Computed values

formula, method, remark, decadic logarithm of the maximum rate coefficient in s⁻¹ at 300 °C in 100 Pa of N2
gas-phase reaction POF3 → PF3 + O, a collision-limit estimate on PBE0-D3(BJ) with Lindemann falloff, not checked against measurements; the products need a change of spin, -32.2
the gas-phase reaction Al(MeCp)(CH3)2 → Al(CH3)2 + MeCp, a collision-limit estimate on r2SCAN-D4//PBE0-D3(BJ) with Lindemann falloff, not checked against measurements, -8.3
gas-phase reaction Rh(C2H4)2Cp → Rh(C2H4)2 + Cp, a collision-limit estimate on ωB97M(2)//PBE0-D3(BJ) with Lindemann falloff, not checked against measurements; far from the other functionals, -15.2
gas-phase reaction NHCHCHNH → NHCHCHN + H, a collision-limit estimate on ωB97M(2)//PBE0-D3(BJ) with Lindemann falloff, not checked against measurements, -17.8